Simulation summary

formula & symmetry & theory & K$_0$ [GPa] \\
\hline
La2TiN3 & C2/c & r2SCAN & 126 \\
K$_3$VO$_3$(O$_2$) & Cm & r2SCAN & 36 \\
NiSc$_3$O$_6$ & P$\bar{1}$ & r2SCAN & 182 \\
MoO$_3$ & P31c & r2SCAN+U & 65 \\
BeCo2Al6O12 & R-3m & r2SCAN+U & 213 \\
Mg$_3$GaN & Pm$\bar{3}$m & r2SCAN+rVV10 & 82 \\
Pt$_{14}$PTe$_{13}$ & R3 & r2SCAN & 50 \\
Cs$_3$Pt$_6$Sn$_2$Ge$_4$ & Fmmm & r2SCAN & 36 \\
AgNiVO4 & P4122 & r2SCAN & 150 \\
CaMg$_3$Si$_4$O$_{12}$ & P2/c & r2SCAN & 108 \\
NiVO$_3$ & Cmcm & r2SCAN & 132 \\
ZnGa$_4$As$_4$Te & I$\bar{4}$ & r2SCAN & 65 \\
TiGeSi & Cmcm & r2SCAN & 125 \\
Fe$_8$TiO$_{14}$ & R3 & r2SCAN+U & 204 \\
BaLa$_7$As$_6$SeS & Pmmm & r2SCAN+rVV10 & 68 \\
CuPdO$_2$ & Pmmm & r2SCAN & 173 \\
Ta$_3$AlSi$_5$ & C2 & r2SCAN & 188 \\
CoNi$_2$Ga$_3$Ge & R$\bar{3}$m & r2SCAN & 141 \\
SrAg$_2$Sn$_2$Cl$_8$ & Pnn2 & r2SCAN+rVV10 & 17 \\
AgCuMgSiTe$_4$ & I$\bar{4}$ & r2SCAN+rVV10 & 51 \\
Zr$_{10}$InGa$_3$C$_6$Sb & P3m1 & PBEsol & 139 \\
Na$_2$BiScTe$_4$ & P2/m & r2SCAN+rVV10 & 35 \\
GaThSe$_3$ & R$\bar{3}$ & r2SCAN+D4 & 26 \\
Cs$_2$GeSe$_3$ & C2/m & r2SCAN+rVV10 & 15 \\
ScTa2N & I4/mmm & r2SCAN & 199 \\
LaOs$_2$B$_2$ & Fddd & r2SCAN & 198 \\
ZnNi$_9$O$_{10}$ & P$\bar{1}$ & r2SCAN+U & 211 \\
Hf$_2$CuAl$_9$ & P4/mmm & r2SCAN & 109 \\
HfZr$_4$N & C2/c & PBEsol & 121 \\
Ba$_2$BiAlO$_6$ & Fm$\bar{3}$m & r2SCAN & 146 \\
Pt$_6$Al$_3$Ge$_2$Si & P2$_1$ & r2SCAN & 166 \\
YScO$_3$ & R$\bar{3}$ & r2SCAN & 165 \\